DFT results

crystal, symmetry, system, method, remark, result
trigonal Br₆LaRbSn, P312, +2% biaxial strain parallel to (11-20), PBEsol, -, volume 41.4 Å³/atom
monoclinic Lu₂O₇Zr₂, C2/m, -, DD-RSH-CAM, -, calculated minimum direct band gap 7.524 eV
tetragonal Hf₂NiW, P4/mmm, -, HSEsol, -, frequency of the lowest Γ-point optical mode (negative values denote imaginary frequencies) 84.87 cm^-1
monoclinic Cl₂F₂V, P2/c, -, r2SCAN+D3(BJ), -, volume 19.3 Å³/atom
triclinic GaOPS₂Se, P1, -, PBEsol, -, conduction-band effective mass 0.85 m0
tetragonal InSc₂Zr, P4/mmm, -1% biaxial strain parallel to (001), LDA, without LO-TO splitting, highest Γ-point phonon frequency 215 cm^-1
tetragonal RhVZn, P4/nmm, -3% biaxial strain parallel to (001), vdW-DF3-opt2, -, frequency of the lowest Γ-point optical mode (negative values denote imaginary frequencies) 73.99 cm^-1
orthorhombic Hf₂NZr, Cmmm, -, rev-vdW-DF2, doubtful: it includes the strain energy of another functional's geometry, formation enthalpy -1.09 eV per atom